Within PBEsol, monoclinic H4MnO2Cl2 (space group C2/m, No. 12) (+3% strain along the [001] axis, no transverse cell relaxation) (remark: not the ground state; doubtful) is found to have a reciprocal of the direction-averaged inverse hole effective mass of 1.888 m₀.